Calculated properties

We ran LAK on r2SCAN geometries on a Zn atom (bonded to 4 O; 2.95 Å from the defect) at interstitial H (charge -1; as a hydroxyl; nearest metals Ga at 2.3 Å, Ga at 2.3 Å, Zn at 3.0 Å, Ga at 3.0 Å and Ga at 3.1 Å) in amorphous Ga-Zn oxide (Ga:Zn = 5:1) (remark: such values missed their lab check; a learned potential made the glass; the structure isn't a minimum in HSE06; metals trap two of the electrons) and found that its ⁶⁷Zn C_Q is 24.0 MHz.
When the first intermediate in the aqueous cleavage of the Si-Sb bond of SiH2(OH)-SbH2 (a cluster model of antimony-doped silicon) by acid hydrolysis with H3O⁺ (3 further explicit waters, etchant at 1 mol/L, associative path; at this point: with the bond whole) is calculated with B3LYP-D4/C-PCM, the interatomic distance r(Si-Sb) for the bond to the departing group is 2.615 angstrom.
We ran harmonic transition-state theory on r2SCAN+rVV10//rev-vdW-DF2 on the reaction Ru(dmpd)2* → Ru(dmpd)* + dmpd* on Ru(0001) precovered with 5.0 O per nm² (1.59 nm² cell, dmpd: 2,4-dimethylpentadienyl) (remark: the same calculation in rev-vdW-DF2 missed its lab check on clean surfaces' barriers; any barrier to entering the layer is left out; DFT didn't follow the whole path; may be too fast, as any rise to the separated fragments isn't counted) and found that its log10(s<sub>r</sub>) at 300 °C, with s<sub>r</sub> the reactive sticking coefficient without blocking by the layer is 0.0.
When the metathesis reaction Mo(CH<sub>2</sub>CHCH<sub>2</sub>)<sub>4</sub> + AlH<sub>3</sub> → MoH(CH<sub>2</sub>CHCH<sub>2</sub>)<sub>3</sub> + AlH<sub>2</sub>(CH<sub>2</sub>CHCH<sub>2</sub>) in the gas phase is calculated with r2SCAN-D4 on a saddle from the learned potential OrbMol-v2 (remark: not checked against measurements; DFT didn't confirm this saddle), the transition-state energy without ZPE or thermal corrections vs. the free reactants (singlet route, step 2 of 2) is -44.2 kJ/mol.
When an H atom (neighbours Ga at 1.53 Å (which has 3 O), In at 2.32 Å (6 O); nearest O at 2.26 and 2.78 Å) at interstitial H (charge -1; as H on metal; nearest metals Ga at 1.5 Å, In at 2.3 Å, Ga at 3.4 Å, Ga at 3.7 Å and Zn at 3.8 Å) in amorphous In-Ga-Zn-O (In:Ga:Zn = 3:2:1) is calculated with HSE06 on r2SCAN geometries (remark: such values missed their lab check, which had only other elements; a learned potential made the glass; usually not the lowest form at this charge; includes a lasting rearrangement of the glass), the NQCC C_Q for ²H is 0.087 MHz and the electric-field-gradient (EFG) asymmetry η is 0.12.
When solid La(C17H29)2(BH4) (C17H29 has SMILES CC(C)(C)c1cc(C(C)(C)C)[c-](C(C)(C)C)c1) (hypothetical molecular crystal built by substitution into the Dy analogue's structure, C2/c, 2 f.u. per primitive cell) is calculated with rev-vdW-DF2, the mass per unit volume is 1.253 g/cc and the unit-cell length along the unique axis is 15.968 angstrom.
When Ir on Ga's site in zinc-blende GaP (F-43m) (charge +2) is calculated with r2SCAN (remark: such values missed their lab check, which had only other elements; one k-point can split like atoms by about 0.3 eV), the P 2p binding-energy shift from the defect-free crystal in the initial-state approximation (average of 4 atoms 2.3 Å from the defect center) is 1.27 eV and the Ga 2p binding-energy shift from the defect-free crystal in the initial-state approximation (average of 11 atoms 3.9 Å from the defect center) is 0.57 eV.
When a titanium trialuminide(100) slab (I4/mmm) (D0_22, 15.3 Å thick slab, (1×1) cell relaxed, cut at an interplanar spacing of 1.91 Å, mixed Ti/Al termination on both sides, for the Al atom at depth 1.92 Å beneath the topmost atom) is calculated with r2SCAN (remark: r2SCAN probably overstates the clean faces' magnetism), the outward displacement from the ideal bulk position is 0.03 angstrom, the in-plane shift Δr<sub>∥</sub> from the bulk lattice site is 0.00 angstrom, the partial charge from Bader analysis is -0.27 e and the shortest aluminum-titanium distance is 2.69 angstrom.